First-principles data

With DFT-PBEsol, we obtain for a neutral indium monovacancy (V$_\text{In}$) in In$_2$AsBi (#115) (32-atom cell, from the pure elements) a formation energy of 1.57 eV.